At the LAK on r²SCAN geometries level, an O atom (bonded to 2 Ga and 1 Zn; 2.88 Å from the defect) at an O vacancy (charge 0; the missing O was bonded to 2 Ga and 1 Zn; nearest metals Ga at 2.3 Å, Zn at 2.7 Å, Ga at 3.1 Å, Ga at 3.2 Å and Zn at 3.5 Å) in glassy InGaZnO4 (remark: such values missed their lab check; a learned potential made the glass; includes a lasting rearrangement of the glass) shows a ¹⁷O C_Q of 5.08 MHz.